DFT results

- otherwise H-covered Si(001)-2×1, strained by −3.0% in its plane, reaction Cl* + H* → HCl(g) (recombinative desorption) with one atom from each of two neighbouring top atoms that aren't dimerised (SiH-Cl and SiH-H), 2.22 nm² cell: transition-state theory on RPBE//r2SCAN+rVV10 (remark: r2SCAN+rVV10 missed its lab check on barriers; a lower path may exist) log10 k (k in s⁻¹) at 400 °C -0.8, log10 k (k in s⁻¹) at 600 °C 2.4, log10 k (k in s⁻¹) at 800 °C 4.3, log10 k (k in s⁻¹) at 1000 °C 5.7
- gas-phase dissociation TiCl3(OPh) → TiCl2(OPh) + Cl: r2SCAN-D4//ωB97X-D3(BJ) (remark: not checked against measurements) BDE(0 K) 4.26 eV
- adsorbate-free Co(0001) surface, ordered monolayer of the phosphonic acid C12H27O3P (R-PO(OH)2 → RPO3* + H2, R = dodecyl), molecules packed at 4.76 per nm², 1 to a cell: BEEF-vdW on rev-vdW-DF2 geometries (remark: not checked against measurements; uncertain by about 0.2 μB) spin moment of the ferromagnetic slab after coating minus that before 0.7 μB per molecule
- amorphous HfO2 with 6.7×10¹⁴ OH/cm², reaction [C5H13O2Si]* + Ru(tmm)(CO)3 → [C5H13O2Si]Ru(tmm)(CO)2* + CO (Ru(tmm)(CO)3 = tricarbonyl(trimethylenemethane)ruthenium) at a full inhibitor layer of trimethoxy(propyl)silane (bound by Si(nPr)(OMe)3 + H* → SiC5H13O2* + CH4O; 2.5 per nm²), supercell area 1.19 nm², p_gas = 10 Pa: transition-state theory on HSE06-D3(BJ)//r2SCAN+rVV10 (remark: not checked against measurements; one patch of a glass that a learned potential made; with estimated vibrations) log10 of the net rate per site in s⁻¹ at 150 °C, for this reaction in the absence of competing ones -17.6, log10 of the net rate per site in s⁻¹ at 250 °C, for this reaction in the absence of competing ones -14.3, log10 of the net rate per site in s⁻¹ at 350 °C, for this reaction in the absence of competing ones -12.1
- amorphous Al2O3 with 7.2×10¹⁴ OH/cm², Mo(CO)6 adsorbed on a full inhibitor layer of benzenethiol (bound by PhSH + OH* → C6H5S* + H2O; 2.7 per nm²), slab cell with a surface area of 1.11 nm²: r2SCAN+rVV10 (remark: not checked against measurements; one patch of a glass that a learned potential made; the slab has a lower form) adsorption energy of the intact molecule, negative when bound -0.87 eV
- rutile GeO2 (P42/mnm), Si substitutional on Ge neighboring a H interstitial, charge +1, atom: Ge with 6 O at 1.83 to 2.02 Å, 2.4 Å from the defect: HSE06 ΔSCF on r2SCAN geometries (remark: such values missed their lab check) change in germanium 2p binding energy from its perfect-crystal value 0.56 eV
- H-covered Ge(001)-2×1, strained by +1.5% in its plane, reaction H* + H* → H2(g) (recombinative desorption) with one atom from each of two neighbouring top atoms that aren't dimerised (GeH-H and GeH-H), lateral cell area of 2.64 nm²: r2SCAN+rVV10 zero-point vibrational energy correction to the barrier height -0.14 eV, zero-point correction to ΔE_rxn, to the separated products -0.13 eV
- rutile TiO2 with 2 Si for Ti in 8 formula units, one quasi-random cell, stress-free, space group Cm, the ideal rutile cell's axes a ≤ b: LDA (remark: not checked against measurements; its symmetry isn't settled; undoped rutile TiO2 comes out much too soft; includes local shifts around the defects) average polar shift of Ti in the a direction 0.009 angstrom, average polar displacement of Ti along b 0.009 angstrom, average polar displacement of Ti along c 0.008 angstrom
- MoSi2 (I4/mmm), C11b structure, uniaxial compression along [110], all other stress components relaxed: RPBE (remark: past the first instability in r2SCAN) σ_true (compression positive) at compressive strain ε = 20% 66.5 GPa
- Ru(0001) (clean surface), reaction thiophene → C4H3S* + H* (by C-H scission), slab cell with a surface area of 1.01 nm²: r2SCAN+rVV10 d_TS(C–H) of the bond cleaved in the reaction 1.61 angstrom, lower bound on the magnitude of the imaginary vibrational frequency at the transition state 882 cm-1
- the aqueous cleavage of the Si-C bond of Si(OH)3-C(SiH3)3 (a cluster model of SiC or SiCO) by F⁻, 3 further explicit waters, etchant at 1 mol/L, associative path: PBE0-D3(BJ)/SMD//B3LYP-D4 (remark: this method missed its lab check) Gibbs energy of activation at 25 °C taken as the largest increase from the reactants or any preceding minimum 78.0 kJ mol⁻¹, common logarithm of the transition-state theory (TST) rate per bond per second in 1 molar etchant at 25 °C -0.9
- slab model of the orthorhombic Pca21 ZrO2 (001) surface (free-standing, 5 cation layers), polar axis [001], no adsorbates, faces labeled by the initial (as-cut) polarization direction: r2SCAN+rVV10 (remark: not checked against measurements; the film left that phase as it relaxed, and what it became depends on the search) average bond length of 2-fold coordinated O at the negative polar surface 1.98 angstrom, mean Bader charge q_B of oxygen with 2 cation neighbours at the negatively polarised face -1.21 e, average bond length of 3-fold coordinated O at the negative polar surface 2.15 angstrom, mean Bader charge q_B of oxygen with 3 cation neighbours at the negatively polarised face -1.35 e
- half-Heusler MgNiBi: r²SCAN (remark: not checked against measurements) squared free-carrier (Drude) plasma energy 32.4 eV²
- beta-Ga2O3, Na substitutional on Ga, charge -1, spin 1/2, on the Ga site with 6 O at a mean 2.00 Å, about C1 symmetry, nucleus: O with 2 Ga at 1.77 to 1.78 Å and 1 Na at 2.11 Å, 3.18 Å from the atom with the most spin: PBEsol on HSE06 geometries ¹⁷O Fermi contact term -5.43 MHz, electron–nuclear dipolar coupling constant T for ¹⁷O (A∥ = A_iso + 2T) -15.4 MHz, Voronoi spin population of the atom 0.102 electrons
- Ni3Al (Pm-3m), F trapped at a vacancy of Al, F next to 1 Al and 2 Ni, one Ni atom moved from its own site to a site of Al: RPBE on rescaled r2SCAN geometries (remark: not checked against measurements; run without spin, though r2SCAN would give the crystal moments) binding energy E_b between the vacancy and the F interstitial (zero-point vibrations omitted, positive if binding is favourable) 2.44 eV, E_b(F–vacancy) for interstitial F (positive = bound, incl. r²SCAN ZPE) 2.48 eV
- CH3I adsorbed on Si-terminated NbSi2(10-12): r2SCAN+rVV10//rev-vdW-DF2 (remark: the same calculation in rev-vdW-DF2 missed its lab check) E_ads (negative if bound) -0.73 eV, formation energy (gas-phase references: CH4, HI, H2) 0.00 eV
- layered hexagonal (held flat) Al0.75Sc0.25N with Y on 4.17% of the cation sites, stress-free, one quasi-random Al34Sc12Y2N48 cell: r²SCAN (remark: not checked against measurements) a lattice parameter 3.425 angstrom, c-axis length 4.315 angstrom
- the gas-phase protolysis Ru(C2H5)Cp(CO)2 + H2O2 → Ru(OOH)Cp(CO)2 + C2H6: PBE0-D3(BJ)//ωB97X-D3(BJ) (remark: the same calculation in ωB97M-V missed its lab check on activation energies) enthalpy of the singlet transition state relative to the separated reactants at 298 K 186.1 kJ mol⁻¹
- gaseous Ta(SiH3)Cl4⁺, doublet, rearranged, cation of: tetrachloro(silyl)tantalum: ωB97X-D3(BJ) ZPE 0.863 eV
- oxidation of the Si-Si bond in the silicon cluster model Si(SiH3)F2-SiH3 by Br2 in aqueous solution, 3 additional explicit water molecules, 1 M etchant, single-step oxidation: ωB97M-V/SMD//B3LYP-D4 (remark: this method missed its lab check; the change with temperature is unreliable) Gibbs energy of activation at 80 °C taken as the largest increase from the reactants or any preceding minimum 87.9 kJ mol⁻¹, common logarithm of the transition-state theory (TST) rate per bond per second in 1 molar etchant at 80 °C -0.1
- gas-phase NH3⁺ formation via e⁻ + HfCl(NH3) → HfCl + NH3⁺ + 2e⁻: PBE0-D3(BJ)//ωB97X-D3(BJ) (remark: not checked against measurements) minimum energy thermochemically required for the reaction at 0 K 11.16 eV
- N2 adsorbed on Mo(110) with an Si precoverage of 16.9 nm⁻², lateral cell area: 1.12 nm²: r2SCAN+rVV10//rev-vdW-DF2 (remark: the same calculation in rev-vdW-DF2 missed its lab check on clean surfaces) E_ads (negative if bound) -0.13 eV
- RhH(CO)3 → Rh(CO)3 + H (gas phase): B2GP-PLYP-D3(BJ)//ωB97X-D3(BJ) (remark: not checked against measurements) BDE(0 K) 2.96 eV
- a-SiO2 surface at a coverage of 4.1 OH/nm², band of the rock of CH2 bonded to C and N (mixed with the rock of CH3 bonded to C; rock of CH3 bonded to N; the higher in wavenumber of 2 such; one mode per cell) at the reacting site after the step O-H* + Hf(NEtMe)4 → O-Hf(NEtMe)3* + HNEtMe, A_cell = 1.5 nm²: r2SCAN+rVV10 (remark: not checked against measurements; one small patch, and a learned potential made the glass; the product may have lower forms) surface-normal component of the infrared intensity per cell 1.4 km/mol